Simulation summary

- monoclinic GeLaO₅Sc in C2/c: vdW-DF2 (remark: doubtful: it includes the strain energy of another functional's geometry) E_f -3.14 eV atom⁻¹